Computed values

WC gives the AuMn2N(11-20) surface (R-3m) (7.2 Å slab) a calculated band gap of 0.00 eV.